Calculated properties

Compound, Space group, Case, Theory, Result
NaCl-type LaP, -, -, HSE06, calculated direct gap E_g^dir 0.49 eV
SnRbCl3, "P21/c, No. 14", -, r2SCAN+rVV10, formation enthalpy -1.7 eV atom⁻¹
Bi3Pd3Cs2, "P-6m2, No. 187", -, r2SCAN+rVV10, crystallographic density D_x 7.48 g/cm^3; signed distance to the hull of all other phases (positive above) 61 meV/atom; crystal binding energy relative to isolated atoms 3.18 eV atom⁻¹; electronic DOS g(E_F) 0.49 per eV per atom
Lu2O2IBr, P4/nmm, -, r2SCAN with spin-orbit coupling, valence-band-edge spin splitting calculated with r²SCAN 0.000 meV; r2SCAN Rashba coefficient α_R at the valence band maximum 0.00 eV Å; r²SCAN spin-splitting energy ΔE at the CBM 0.000 meV; Rashba parameter at the conduction band minimum (r2SCAN) 0.00 eV Å; r2SCAN VBM valley splitting 0.000 meV
WOSCl6, "C2, No. 5", -, r2SCAN+rVV10, magnetic moment per atom 0.0 μ_B/atom
CsMoO2(AsO4), Fddd, temperature: 300, Boltzmann equation in r2SCAN, "orientationally averaged κ_lat at 300 K from r2SCAN 0.93 W m-1 K-1; lattice thermal conductivity along the least conductive direction at 300 K (BTE, r2SCAN) 0.68 W m-1 K-1; κ_ph anisotropy ratio (max/min, 300 K, r2SCAN-BTE) 1.60; r2SCAN BTE mode-averaged phonon linewidth normalized by frequency at 300 K 5.4 %; coherence fraction κ_C/(κ_P + κ_C) at 300 K from r2SCAN BTE calculations 45 %"
ZnSe, "Fm-3m, No. 225", -, r²SCAN, magnetic moment per atom 0.0 μ_B/atom
LiBa2SbTe, P-6m2, -, HSE06, calculated energy band gap 1.6 eV